Computed values

* Cs3TiTe3 in C2/m: r²SCAN+rVV10 magnitude of the spin contribution to the titanium magnetic moment in the presence of SOC 0.45 μB
* Ag2Zn3 in I4/mmm: DFT (r2SCAN) CIE 1976 lightness 87, CIELAB red-green coordinate a* -1, colour coordinate b* -1, CIE 1976 a,b chroma 1